Calculated properties

crystal  symmetry  functional  single-crystal elastic constant C44 [GPa]  VRH Poisson's ratio  isotropic aggregate VP [km s⁻¹]  shear sound speed (polycrystalline) [km s⁻¹]  θD from elastic constants [K]
WCdCa2O6  #146  CHGNet 0.3.0+D3(BJ) (machine-learned potential)  30.11  0.353  4.872  2.320  327.0
Ni5Co  #187  EAM (force field)  56.42  0.306  5.409  2.861  428.1
WZnF6  #149  MACE-MPA-0 (machine-learned potential)  26.82  0.308  3.587  1.889  263.3
VBaSbO6  #149  PET-OMAD-S (machine-learned potential)  32.38  0.322  5.234  2.680  364.1